| Formula | System | Method | Remark | Initial-state chemical shift of the Zn 1s binding energy from its mean in the defect-free film [eV] | Zn 1s binding energy shift in the initial-state approximation, relative to the same atom without the defect [eV] |
|---|---|---|---|---|---|
| amorphous indium-zinc oxide (1:5 In:Zn) | Zn atom (bonded to 4 O; 2.40 Å from the defect) at interstitial H (charge -1; as a hydroxyl; nearest metals Zn at 2.4 Å, Zn at 2.4 Å, Zn at 2.5 Å, Zn at 2.6 Å and Zn at 2.6 Å) | r²SCAN | not checked against measurements; a learned potential made the glass; it may ionize in a larger cell; metals trap two of the electrons, and in HSE06 such forms are almost never as stable as charge +1; includes a lasting rearrangement of the glass; without the cell's charged background, about 0.2 eV higher per unit of positive charge; with the core hole its sign may differ | -0.12 | 0.04 |
| amorphous Ga-Zn oxide (Ga:Zn = 1:5) | Zn atom (bonded to 4 O; 2.74 Å from the defect) at an O vacancy holding one H (charge +1; as H on metal; the missing O was bonded to 4 Zn; nearest metals Zn at 1.8 Å, Zn at 1.9 Å, Zn at 2.6 Å, Zn at 2.7 Å and Zn at 3.1 Å) | r²SCAN | not checked against measurements; a learned potential made the glass; without the cell's charged background, about 0.2 eV higher per unit of positive charge; with the core hole its sign may differ | 0.31 | 0.27 |